DFT results

When ScHSe (P-6m2) is calculated with diffusion Monte Carlo on cohesion (with LDA's fixed nodes), the cohesive energy E_coh from diffusion quantum Monte Carlo is 4.33 eV per atom.
When RbBrF2 (I4/mcm) is calculated with diffusion Monte Carlo on cohesion (with LDA's fixed nodes), the cohesive energy E_coh from diffusion quantum Monte Carlo is 2.66 eV per atom.
When Ca3AsN (Pm-3m) is calculated with diffusion Monte Carlo on cohesion (with LDA's fixed nodes), the cohesive energy E_coh from diffusion quantum Monte Carlo is 3.82 eV per atom.
We ran diffusion Monte Carlo on cohesion (with LDA's fixed nodes) on orthorhombic antiperovskite Ca3PN and found that its cohesive energy E_coh from diffusion quantum Monte Carlo is 3.93 eV per atom.
When RbSb (P212121) is calculated with diffusion Monte Carlo on cohesion (with LDA's fixed nodes), the cohesive energy E_coh from diffusion quantum Monte Carlo is 2.27 eV per atom.
We ran diffusion Monte Carlo on cohesion (with LDA's fixed nodes) on LaSbN2 (P212121) and found that its cohesive energy E_coh from diffusion quantum Monte Carlo is 4.86 eV per atom.
We ran diffusion Monte Carlo on cohesion (with LDA's fixed nodes) on BeB2 (F-43m) and found that its cohesive energy E_coh from diffusion quantum Monte Carlo is 5.08 eV per atom.
When Ag2S (Cmcm) is calculated with diffusion Monte Carlo on cohesion (with LDA's fixed nodes), the cohesive energy E_coh from diffusion quantum Monte Carlo is 2.81 eV per atom. Measurements on Ag2S (P21/c) find a cohesive energy of 3.03 eV per atom (heats of formation).
We ran diffusion Monte Carlo on cohesion (with LDA's fixed nodes) on LaHSe (P-6m2) and found that its cohesive energy E_coh from diffusion quantum Monte Carlo is 4.90 eV per atom.
When fluorite-type strontium dichloride (Fm-3m) is calculated with diffusion Monte Carlo on cohesion (with LDA's fixed nodes), the cohesive energy E_coh from diffusion quantum Monte Carlo is 4.35 eV per atom. When it is measured, the cohesive energy is 295.2 kcal/mol.
We ran diffusion Monte Carlo on cohesion (with LDA's fixed nodes) on triberyllium diphosphide (I41/acd) and found that its cohesive energy E_coh from diffusion quantum Monte Carlo is 3.55 eV per atom.
When beta-tellurium(VI) oxide is calculated with diffusion Monte Carlo on cohesion (with LDA's fixed nodes), the cohesive energy E_coh from diffusion quantum Monte Carlo is 3.25 eV per atom.
We ran diffusion Monte Carlo on cohesion (with LDA's fixed nodes) on CaBe2AsP (P2/m) and found that its cohesive energy E_coh from diffusion quantum Monte Carlo is 3.69 eV per atom.
When alpha-tellurium(IV) oxide (P41212) is calculated with diffusion Monte Carlo on cohesion (with LDA's fixed nodes), the cohesive energy E_coh from diffusion quantum Monte Carlo is 3.47 eV per atom. Experimentally, it has a cohesive energy of 241.8 kcal/mol.
We ran diffusion Monte Carlo on cohesion (with LDA's fixed nodes) on anti-Ruddlesden-Popper Ca4Sb2O (I4/mmm) and found that its cohesive energy E_coh from diffusion quantum Monte Carlo is 3.95 eV per atom.
When Br (Cmce) is calculated with diffusion Monte Carlo on cohesion (with LDA's fixed nodes), the cohesive energy E_coh from diffusion quantum Monte Carlo is 1.35 eV per atom. As measured, it has a cohesive energy of 1.22 eV per atom (solid, 0 K).
We ran diffusion Monte Carlo on cohesion (with LDA's fixed nodes) on scandium oxide bromide (Pmmn) and found that its cohesive energy E_coh from diffusion quantum Monte Carlo is 5.62 eV per atom.
When low-cristobalite aluminium orthophosphate is calculated with diffusion Monte Carlo on cohesion (with LDA's fixed nodes), the cohesive energy E_coh from diffusion quantum Monte Carlo is 5.92 eV per atom.
We ran diffusion Monte Carlo on cohesion (with LDA's fixed nodes) on lithium orthothiosilicate (Pnma) and found that its cohesive energy E_coh from diffusion quantum Monte Carlo is 3.92 eV per atom.
We ran diffusion Monte Carlo on cohesion (with LDA's fixed nodes) on BeZr6Br12 (R-3) and found that its cohesive energy E_coh from diffusion quantum Monte Carlo is 4.28 eV per atom.
We ran diffusion Monte Carlo on cohesion (with LDA's fixed nodes) on cubic perchlorate of potash (F-43m) and found that its cohesive energy E_coh from diffusion quantum Monte Carlo is 2.75 eV per atom.
When monoclinic diarsenic triselenide (P21/c) is calculated with diffusion Monte Carlo on cohesion (with LDA's fixed nodes), the cohesive energy E_coh from diffusion quantum Monte Carlo is 2.76 eV per atom. As measured, As2Se3 (phase not stated) has a cohesive energy of 2.93 eV per atom (heats of formation).
When NaAgF4 (C2/m) is calculated with diffusion Monte Carlo on cohesion (with LDA's fixed nodes), the cohesive energy E_coh from diffusion quantum Monte Carlo is 2.84 eV per atom.
When Ba2SbI (Fm-3m) is calculated with diffusion Monte Carlo on cohesion (with LDA's fixed nodes), the cohesive energy E_coh from diffusion quantum Monte Carlo is 3.53 eV per atom.
We ran diffusion Monte Carlo on cohesion (with LDA's fixed nodes) on Be2C (Fm-3m) and found that its cohesive energy E_coh from diffusion quantum Monte Carlo is 5.04 eV per atom. Measurements on Be2C (Fm-3m) find a cohesive energy of 5.12 eV per atom (cubic, atomization energy from thermochemical data at 298 K).
We ran diffusion Monte Carlo on cohesion (with LDA's fixed nodes) on ordered BeTe0.5Se0.5 (I-42d) and found that its cohesive energy E_coh from diffusion quantum Monte Carlo is 3.67 eV per atom.
When Na3Li2AlSi2O8 (Cmce) is calculated with diffusion Monte Carlo on cohesion (with LDA's fixed nodes), the cohesive energy E_coh from diffusion quantum Monte Carlo is 5.22 eV per atom.
When olivine-type beryllium aluminium oxide is calculated with diffusion Monte Carlo on cohesion (with LDA's fixed nodes), the cohesive energy E_coh from diffusion quantum Monte Carlo is 6.36 eV per atom.
When (C3H10N)(BF4) (P21/m) is calculated with diffusion Monte Carlo on cohesion (with LDA's fixed nodes), the cohesive energy E_coh from diffusion quantum Monte Carlo is 4.27 eV per atom.
When MgBe3C2 (P4/nmm) is calculated with diffusion Monte Carlo on cohesion (with LDA's fixed nodes), the cohesive energy E_coh from diffusion quantum Monte Carlo is 4.56 eV per atom.
When NaH2SeI (Pmma) is calculated with diffusion Monte Carlo on cohesion (with LDA's fixed nodes), the cohesive energy E_coh from diffusion quantum Monte Carlo is 2.54 eV per atom.
When BrF2 (P1) is calculated with diffusion Monte Carlo on cohesion (with LDA's fixed nodes), the cohesive energy E_coh from diffusion quantum Monte Carlo is 1.60 eV per atom.